Computed values

Formula  Space group  System  Functional  Remark  Result
trigonal ordered CdS0.875Se0.125  No. 156  -  HSE12+SOC  -  computed bandgap energy 1.89 eV
In4Se3S  R3m  +1% uniaxial strain along [11-20]  r2SCAN+D3(BJ)  -  strain energy per atom 0.544 meV/atom; uniaxial stress (tension positive) 0.601 GPa
tetragonal CsAgBr2  No. 123  -  LDA  -  computed bandgap energy 0.86 eV
tetragonal ordered W1.5Mo1.5Al  No. 115  -  r2SCAN  -  near-Fermi-level density of states (DOS, window half-width ≈ 0.2 eV) 0.815 states/eV per atom
cubic MgHfIr2  No. 225  -  r2SCAN  -  mass density 15.26 g/cc; average nearest-neighbor distance 2.748 Å; a 6.347 Å; average Ir-site bond length (8 nearest neighbors) 2.748 Å
tetragonal RuNiCu  No. 107  -  TM  -  computed bandgap energy 0.00 eV
AgCdPO4  I-4  -  r2SCAN  -  lowest zone-centre optic mode frequency (negative when imaginary) 55.20 cm^-1; average electronic part of the relative permittivity 2.963; direction-averaged n(0) 1.721; optical anisotropy Δn (ne − no) -0.033
Ag3IrAu2  P4/mmm  -  LDA  -  near-Fermi-level density of states (DOS, window half-width ≈ 0.2 eV) 0.681 states/eV per atom
tetragonal TiRuPdGa  No. 119  -  HSE06  without LO-TO splitting  highest-frequency Γ mode without LO–TO splitting 257 cm^-1
Cd2Hg2S3Se  Amm2  -  HSE06  -  computed bandgap energy 1.02 eV
tetragonal CoAlRuCu  No. 139  -  HISS  -  computed bandgap energy 0.00 eV
trigonal ZrTa2Rh9  No. 164  -  PET-OMat-S (machine-learned potential)  -  lowest zone-centre optic mode frequency (negative when imaginary) 94.50 cm^-1